Calculated properties

Q: What does HSE06 on r2SCAN geometries give for a Zn atom (bonded to 4 O; 3.82 Å from the defect) at an O vacancy holding two H (charge +2; as one H on metal and a hydroxyl; the missing O was bonded to 2 In and 2 Zn; nearest metals Zn at 1.9 Å, In at 2.2 Å, In at 2.5 Å, Zn at 2.6 Å and Ga at 3.3 Å) in amorphous mixed oxide of indium, gallium and zinc in the atomic proportions 1:1:2 (remark: such values missed their lab check; a learned potential made the glass)?
A: The ⁶⁷Zn quadrupole coupling constant (C_Q) is 17.7 MHz.

Task: estimate the DFT-r2SCAN result for an O atom (bonded to 2 In and 1 Zn; 3.79 Å from the defect) at interstitial H (charge -1; as a hydroxyl; nearest metals Zn at 2.4 Å, Zn at 2.5 Å, Ga at 2.5 Å, In at 2.8 Å and Ga at 3.0 Å) in amorphous mixed oxide of indium, gallium and zinc in the atomic proportions 2:1:3 (remark: such values missed their lab check; a learned potential made the glass; metals trap two of the electrons, and in HSE06 such forms are almost never as stable as charge +1; includes a lasting rearrangement of the glass).
Answer: ¹⁷O quadrupolar coupling constant C_Q 5.16 MHz and quadrupole asymmetry parameter η 0.35

Q: What does DFT-r2SCAN give for an O atom (bonded to 3 Ga; 2.75 Å from the defect) at an O vacancy (charge +2; the missing O was bonded to 3 Ga; nearest metals Ga at 1.8 Å, Ga at 2.5 Å, Ga at 2.5 Å, Ga at 2.5 Å and Ga at 3.1 Å) in Ga₂O₃ in the amorphous phase (remark: not checked against measurements; a learned potential made the glass; includes a lasting rearrangement of the glass; without the cell's charged background, about 0.2 eV higher per unit of positive charge; with the core hole its sign may differ)?
A: The O 1s BE shift (initial state only) vs. mean O BE of the defect-free film is 0.35 eV and the O 1s binding energy shift without final-state effects, relative to the same atom in the absence of the defect is 0.51 eV.

Task: estimate the RPBE//r2SCAN+rVV10 result for the etch step F2(g) → F (on the site's neighbour Si) + F (on the site's own Si), with the surface's Si-Si parted (the first reaction of F2 near the Si-Si dimer bond of (*Si)2(*SiH)SiH; doped with As; As in place of a subsurface Si, two bonds from the site) on hydrogen-passivated Si(100)-2×1 surface with one hydrogen atom on each dimer atom (1.18 nm² slab model) (remark: not checked against measurements; a state is metallic, and so sensitive to the k-mesh; for very heavy doping, and the dopant's effect is uncertain by about 0.1 eV).
Answer: E(product) − E(separated reactants) -5.96 eV

Task: estimate the r2SCAN + T-matrix and Boltzmann transport result for the point defect Y_Si in 3C-SiC (F-43m) (defect conc. 1E20/cm3, q = +1, 2 unpaired e⁻, excl. free-carrier scattering) (remark: this method missed its lab check on dopants that give free carriers; the defect's scattering is probably a little low; leaves out scattering by the defect's spin or reorientation; may not be converged in the phonon mesh).
Answer: drop in κ_lat at T = 300 K 66 % and 1/κ_defective − 1/κ_pristine at 300 K 3.9 m K/kW

Q: What does r2SCAN+rVV10//rev-vdW-DF2 give for the reaction Ni(iPr-dad)2* → Ni(iPr-dad)* + iPr-dad* on Ni/Si-terminated NiSi(111) precovered with 0.6 iPr-dad per nm² (1.54 nm² cell, iPr-dad: 1,4-diisopropyl-1,4-diazabutadiene) (remark: the same calculation in rev-vdW-DF2 missed its lab check on clean surfaces' barriers; the layer rearranges into a higher form than its reference, and a lower one may exist; any barrier to entering the layer is left out; DFT didn't follow the whole path)?
A: The transition-state level on the energy profile, with the gas-phase reactant as zero is -0.82 eV.

Task: estimate the r2SCAN with a full core hole result for an O atom (neighbours Zn at 1.97 Å (which has 4 O), In at 2.07 Å (5 O), Zn at 2.10 Å (5 O), Zn at 2.41 Å (4 O); 2.37 Å from the defect) at an O vacancy (charge +2; the missing O was bonded to 2 In and 2 Zn; nearest metals Zn at 2.3 Å, Zn at 2.3 Å, In at 2.7 Å, In at 3.0 Å and Zn at 3.0 Å) in In-Zn-O in the amorphous phase (In:Zn at. ratio 1:2) (smeared by 1 eV, energy axis anchored to the peak position measured for ZnO) (remark: such values missed their lab check; a learned potential made the glass).
Answer: oxygen K-edge XAS onset (0.25 Mb cross-section threshold) 531.29 eV, center of gravity of the O K-edge absorption from 528 to 548 eV 538.23 eV, O K-edge XANES peak energy (peak 1 of 3) 533.1 eV, O K-edge absorption peak energy (2nd of 3 peaks) 537.9 eV and O K-edge photoabsorption peak location (no. 3 of 3) 541.2 eV

Q: What does DFT-r2SCAN give for MgZnO2 (Pmc21) with Nb on 12.5% of the Mg sites (2.6×10²¹ cm⁻³) (ordered alloy, periodic array of neutral dopants, at the undoped r2SCAN lattice, no spin-orbit coupling) (remark: not checked against measurements)?
A: The doped-to-undoped band velocity ratio at the Fermi surface, corrected for supercell band folding is 0.97, the retained spectral weight (unfolded band, Fermi surface) is 95 %, the Nb contribution to the band at the Fermi level is 3.0 % and the projection of the pristine host band onto the atom the dopant replaces, at the Fermi surface is 1.0 %.

Task: estimate the r2SCAN+rVV10 on rev-vdW-DF2 geometries result for an ordered monolayer of the sulfonic acid C4H10O3S (R-SO3H → RSO3* + ½ H2, R = butyl) on clean NiAl(110) surface (coverage 3.46 molecules nm⁻², 2 per surface cell) (remark: this kind of calculation missed its lab check; such changes were mostly too negative).
Answer: change in work function after coating (Δφ) -0.79 eV

Q: What does DFT-HSE06 give for the point defect N_O in cubic Sc₂O₃ (Ia-3) (net spin moment: 0 μB for charge +1, 1 μB for charge 0) (remark: a lower electronic state was found; the carrier changes its orbital on the way; one vibration describes it poorly; from an extrapolated curve; such barriers missed their lab check, and real ones can be far lower)?
A: The classical electron capture barrier at charge +1 from the configuration coordinate diagram is 0.00 eV.

Task: estimate the r2SCAN with half a core hole result for an O atom (neighbours In at 2.06 Å (which has 5 O), In at 2.07 Å (6 O), In at 2.13 Å (5 O)) in amorphous mixed oxide of indium, gallium and zinc in the atomic proportions 3:2:1 (defect-free, melt-quenched sample 6, broadened by 1 eV, energy scale aligned to the experimental peak of ZnO) (remark: not checked against measurements; a learned potential made the glass).
Answer: O K-edge absorption cross section at the 1st of 2 peaks 1.05 Mb and X-ray absorption cross-section σ at the 2nd of 2 O K-edge peaks 0.87 Mb

Task: estimate the r2SCAN ΔSCF result for an O atom (neighbours Ga at 1.83 Å (which has 4 O), Zn at 1.97 Å (5 O), In at 2.05 Å (5 O); 3.6 Å from the defect) at an O vacancy (charge 0; the missing O was bonded to 2 Ga and 2 Zn; nearest metals Ga at 1.3 Å, Zn at 1.8 Å, Zn at 2.0 Å, Ga at 2.4 Å and Ga at 3.2 Å) in amorphous mixed oxide of indium, gallium and zinc in the atomic proportions 1:2:1 (remark: not checked against measurements; a learned potential made the glass; includes a lasting rearrangement of the glass).
Answer: XPS chemical shift ΔE_b of the O 1s level relative to its mean in the defect-free film 0.19 eV

Task: estimate the DFT-r2SCAN result for the nearest metal to an H on metal at an O vacancy holding one H (charge +1) in amorphous In-Ga-Zn oxide (In:Ga:Zn = 1:1:4) (remark: such values missed their lab check; a learned potential made the glass; some sites include a lasting rearrangement of the glass).
Answer: ⁶⁷Zn nuclear quadrupole coupling constant C_Q (mean absolute value, 9 sites with Zn in that position) 19.9 MHz, lower end of the range of ⁶⁷Zn C_Q magnitudes across 9 sites occupied by zinc 5.8 MHz, ⁶⁷Zn C_Q magnitude (max of 9 Zn sites) 35.2 MHz, spread (1 s.d.) in the absolute value of the nuclear quadrupole coupling constant C_Q of ⁶⁷Zn among 9 sites where the atom is zinc 8.9 MHz, average magnitude of C_Q(⁷¹Ga) over 8 such Ga sites 15.6 MHz and lower end of the range of unsigned ⁷¹Ga quadrupole couplings C_Q at 8 such gallium sites 5.4 MHz

Task: estimate the binary-encounter-Bethe (BEB) theory on G0W0 levels//ωB97X-D3(BJ) result for gaseous TiF2(OH) (name: difluoro(hydroxo)titanium) (remark: not checked against measurements).
Answer: σ_ion (total, electron impact, 10 eV) 0.0419 Å², σ_ion (total, electron impact, 12 eV) 0.126 Å², σ_ion (total, electron impact, 15 eV) 0.474 Å², σ_ion (total, electron impact, 20 eV) 1.94 Å², σ_ion (total, electron impact, 30 eV) 4.24 Å² and σ_ion (total, electron impact, 50 eV) 6.55 Å²

Q: What does PBEsol ΔSCF on r2SCAN+rVV10 geometries give for a C atom (bonded to 3 H and C; C-C 1.52 Å) of intact adsorbed AlEt3 on bare W(110) (coverage 0.88 per nm²) (remark: not checked against measurements; at best metastable, as a reacted form is lower)?
A: The core-level C 1s binding-energy shift (relative to C bonded to 3 H and C in gaseous AlEt3, after adding the adsorbate-free surface's work function) is -0.84 eV.

Task: estimate the DD-PBE0 on HSE06 geometries result for the point defect Co_Si in zincblende Si₀.₅Ge₀.₅ (an ordered alloy, charge -1, spin 1, about Cs symmetry, nucleus: Si with 4 Ge at 2.39 to 2.41 Å, 3.92 Å from the atom with the most spin, mean of 2 alike) (remark: the isotropic part lacks core polarization).
Answer: isotropic hyperfine constant a(²⁹Si) -8.43 MHz and anisotropic ²⁹Si hyperfine constant b (A∥ = a + 2b) -0.99 MHz

Q: What does DFT-r2SCAN give for As at the coincidence interface of Cu(111) with N-terminated TiN(111) (most stable site, one solute atom per 0.66 nm², matched at 4:3 surface cells, rotated by 30°, TiN strained by -2.4% and -2.4%) (remark: an idealized interface, with no sites tried inside the TiN)?
A: The shortest As-Cu distance from the solute is 2.44 Å, the net Bader charge of the As solute is -0.36 e and the Voronoi volume of the As solute is 11.8 Å^3.

Task: estimate the DFT-r2SCAN result for the Mg_Si-B_Si associate in low quartz (SiO₂) (charge -1, atom: B with 3 O at 1.36 to 1.38 Å, part of the defect).
Answer: ground-state Bader charge of B 2.39 e

Q: What does DFT-r2SCAN give for interstitial O atom in the vicinity of the a-Al₂O₃/a-InGa₃Zn₂O₈ interface (depth of 0.2 Å in amorphous InGa₃Zn₂O₈ from interface 1, 1 O neighbor(s) in charge state +2, 2 Ga and 2 Zn neighbor(s) in charge state -2) (remark: one site in one model; the glass itself may hold the carrier; includes a wider rearrangement of the stack; the same calculation in HSE06 missed its lab check)?
A: The ε(+2/+1) − E_VBM, a-InGa₃Zn₂O₈ is 0.28 eV.

Task: estimate the DFT-HSE06 result for a vacancy of O next to a vacancy of O in ZrSiO4 (I41/amd) (charge -1, spin 1/2, about C2 symmetry, nucleus: O with 1 Si at 1.64 Å and 2 Zr at 2.12 to 2.23 Å, 2.23 Å from the atom with the most spin, mean of 2 alike) (remark: this charge is never the stable one).
Answer: ¹⁷O HFC principal value A_ii (lowest in magnitude) 1.70 MHz, intermediate-magnitude principal value of the ¹⁷O hyperfine tensor 1.94 MHz, largest-magnitude principal value of the ¹⁷O hyperfine tensor -3.08 MHz and core-polarisation term of the isotropic ¹⁷O HFCC 0.62 MHz

Q: What does r2SCAN+rVV10 give for WSe₂, 6 layers, stacked AbA BcB CaC BcB CaC BcB (stacking written from the bottom layer up, anion sites capitalized)?
A: The cell parameter a (kept at the isolated-layer value) is 3.303 Å, the dipole potential step (upper vacuum relative to lower vacuum) is -49.0 mV and the out-of-plane 2D polarisation (positive upwards) is -0.434 pC/m.

Task: estimate the DFT-r2SCAN result for NiSi2 (Fm-3m) (fluorite-type structure, in tension along [100], other stresses relaxed).
Answer: lateral strain normal to both the tensile axis and [010] at 15% elongation -4.7 %, lateral strain normal to both the tensile axis and [010] at 17.5% elongation -5.3 %, lateral strain normal to both the tensile axis and [010] at 20% elongation -5.9 %, lateral strain normal to both the tensile axis and [010] at 22.5% elongation -6.4 %, lateral strain normal to both the tensile axis and [010] at 25% elongation -6.9 % and lateral strain normal to both the tensile axis and [010] at 27.5% elongation -7.4 %

Task: estimate the optB86b-vdW on r2SCAN geometries result for Zr dissolved in NbC (Fm-3m) (element-rich limits at μ_i = μ_i(pure element) or where a vacancy formation energy reaches zero, other compounds neglected) (remark: the same calculation in r2SCAN missed its lab check; this route is in doubt).
Answer: activation energy for Nb-vacancy-mediated diffusion at equilibrium under Nb-rich conditions, referenced to the most stable site 8.66 eV and activation energy for Nb-vacancy-mediated diffusion at equilibrium under C-rich conditions, referenced to the most stable site 8.53 eV

Q: What does LAK on r2SCAN geometries give for an O atom (bonded to 3 In; 2.56 Å from the defect) at an O vacancy (charge +2; the missing O was bonded to 4 In; nearest metals In at 2.2 Å, In at 2.4 Å, In at 2.7 Å, In at 2.7 Å and In at 3.3 Å) in amorphous In-Ga oxide (In:Ga = 3:1) (remark: such values missed their lab check; a learned potential made the glass; includes a lasting rearrangement of the glass)?
A: The ¹⁷O quadrupolar coupling constant C_Q is 4.71 MHz.